Mn1 Se3 V1 (P21/m), biaxial ε∥ = +2.25%, (001) plane by HSE12s => calculated bandgap 0.00 eV
Cd1 Pb1 S2 (P4/mmm) by M06-SX => calculated bandgap 0.00 eV
zinc-blende SiGe (F-43m), +2% uniaxial strain along [001], other dimensions held by DFT-PBEsol => calculated bandgap 0.39 eV [observed: Si0.5Ge0.5 (alloy, amorphous): optical gap 1.45 eV (film, hydrogenated a-Si,Ge:H, about 50 at.% Ge, glow discharge, Tauc plot)]
CuIn6Sb2 (P-6) by DFT-r2SCAN => calculated bandgap 0.00 eV
ZnTe (P6422), at 4 GPa by TPSSh => calculated bandgap 1.38 eV [observed: ZnTe (cubic, F-43m) at ambient pressure: band gap 2.26 eV (300 K)]
Al1 Fe2 Mn1 (P4/mmm), in the MnFe2Ga lattice by HISS => calculated bandgap 0.00 eV
ordered Ta2.5Nb0.5CAs (Amm2) by DFT-r2SCAN => calculated bandgap 0.00 eV
Al1 Ga4 N6 P1 (R3) by DFT-HSE06 => calculated bandgap 2.59 eV
Al2 Hf5 N3 (R-3m), under uniaxial strain of +1% in the [11-20] direction by DFT-HSE06 => calculated bandgap 0.00 eV
Al2 Co5 Ti3 (P4/mmm), biaxial ε∥ = +2.4%, (001) plane by DFT-r2SCAN => calculated bandgap 0.00 eV
Ca5MgTe5S (Cm), +1.5% biaxial strain in the (100) plane by DFT-HSE06 => calculated bandgap 2.38 eV
Cu2 Nb1 Sn4 Zr1 (Cmm2), ordered variant in Cmm2 by DFT-PBEsol => calculated bandgap 0.00 eV
Hf1 Sb1 V1 (I4/mmm) by PBEsol+DMFT => calculated bandgap 0.00 eV
beta-PbO (Pbcm) by CAM-B3LYP => calculated bandgap 5.88 eV [observed: band gap 2.8 eV (massicot)]
Au2 In6 Pd1 (C2/m), ordered variant in C2/m by DFT-r2SCAN => calculated bandgap 0.00 eV
BaMgCu (P4/nmm), on the lattice of BaMgAu by DFT-PBEsol => calculated bandgap 0.00 eV
Ge1 Mg1 O6 Te1 (P312), in the CdGeTeO6 lattice by SCAN => calculated bandgap 2.89 eV
CSe2 (Cmce), at 3 GPa by mBEEF => calculated bandgap 1.49 eV
Pd1 Sn1 (P6/mmm), in the AgSn lattice by DFT-PBEsol => calculated bandgap 0.00 eV [observed: unstrained Pd1 Sn1 (B31, Pnma): band gap 0 eV (a metal, no gap)]
Ge2 La1 Pt1 (Cmcm), under uniaxial strain of +1.2% in the [010] direction by DFT-r2SCAN => calculated bandgap 0.00 eV
C4H6N2O4 (P-1), 3 GPa by PBE0 => calculated bandgap 5.28 eV
Pt1 S1 Se1 (R-3m), R-3m chemical order, 25% hetero-pairs by r²SCAN-L => calculated bandgap 0.31 eV
C4H4N8O2 (P21/c), under uniaxial strain of -1.2% in the [001] direction by DFT-r2SCAN => calculated bandgap 2.48 eV
C4H11NO2S (Pmn21), sheared by +3.38% between the [100] and [001] axes by rVV10 => calculated bandgap 5.74 eV